Simulation summary

| Crystal | Symmetry | System | Theory | Remark | Result |
|---|---|---|---|---|---|
| Ir2AgCuAl12 | P3m1 | at 10 GPa | WC | - | mean density of states in a window of roughly ±0.4 eV centred on E_F 0.340 states/eV per atom |
| Al1 B1 P2 | Cm | - | DFT (LDA) | - | mean density of states in a window of roughly ±0.4 eV centred on E_F 0.149 states/eV per atom |
| MoWAl2N4 | P3m1 | +1.5% uniaxial strain along [0001] | DFT-PBE | - | mean density of states in a window of roughly ±0.4 eV centred on E_F 0.575 states/eV per atom |
| Al4 Co1 Cu1 O8 | F-43m | - | DFT-PBEsol | doubtful | mean density of states in a window of roughly ±0.4 eV centred on E_F 0.340 states/eV per atom; spin polarization around the Fermi energy -88.72 % |
| S5 Se3 Ti4 | P3m1 | P3m1-type order, 25% pairs of dissimilar atoms | GFN1-xTB (tight binding) | doubtful: it relaxed to a cell whose proportions differ from the given one's by over 8% | mean density of states in a window of roughly ±0.4 eV centred on E_F 0.820 states/eV per atom |
| Se8 Sn1 V1 Zr2 | P-3m1 | - | PBE+D3(BJ) | - | mean density of states in a window of roughly ±0.4 eV centred on E_F 0.340 states/eV per atom; spin polarization around the Fermi energy 53.85 %; largest local magnetic moment (spin contribution) 1.360 μB |
| WNbCrN3 | R32 | - | DFT (LDA) | - | mean density of states in a window of roughly ±0.4 eV centred on E_F 0.564 states/eV per atom; spin polarization around the Fermi energy 17.18 %; largest local magnetic moment (spin contribution) 0.684 μB |
| Se4 V1 Zr1 | Pc | - | DFT-PBEsol | - | mean density of states in a window of roughly ±0.4 eV centred on E_F 0.376 states/eV per atom; spin polarization around the Fermi energy 71.57 %; largest local magnetic moment (spin contribution) 1.214 μB |
| C1 N1 Nb2 | Pm | (100) biaxial strain, ε_∥ = -3%, ε_⊥ = 0 | DFT-PBEsol | - | mean density of states in a window of roughly ±0.4 eV centred on E_F 0.369 states/eV per atom; energy relative to the unstrained structure 48.55 meV per atom; avg. in-plane stress (+ = tension) -25.98 GPa |
| C4 Cr1 Si1 Ti6 | P-6m2 | - | DFT-PBEsol | - | mean density of states in a window of roughly ±0.4 eV centred on E_F 0.434 states/eV per atom; spin polarization around the Fermi energy 3.52 %; largest local magnetic moment (spin contribution) 2.453 μB |
| C3 O8 Pb1 | Immm | - | DFT-PBEsol | doubtful | mean density of states in a window of roughly ±0.4 eV centred on E_F 0.314 states/eV per atom |
| Mo1 Se2 Te6 W3 | Pm | -3% isotropic strain within the (001) plane | DFT (LDA) | - | mean density of states in a window of roughly ±0.4 eV centred on E_F 0.285 states/eV per atom |
| Ag2 Au3 Ni4 Sn3 | P-3m1 | at the lattice parameters of Pd4Au3Ag2Sn3 | DFT-PBEsol | - | mean density of states in a window of roughly ±0.4 eV centred on E_F 0.579 states/eV per atom |
| Al1 In2 P3 | P-3m1 | P3m1-type order, 17% pairs of dissimilar atoms | LAK | - | mean density of states in a window of roughly ±0.4 eV centred on E_F 0.327 states/eV per atom |
| Al12 Nb1 Ta2 Ti1 | Pmmm | - | DFT (LDA) | - | mean density of states in a window of roughly ±0.4 eV centred on E_F 0.248 states/eV per atom |
| Co2Ni3Si10 | R-3m | +0.8% biaxial strain in the (0001) plane | DFT-PBE | - | mean density of states in a window of roughly ±0.4 eV centred on E_F 0.228 states/eV per atom |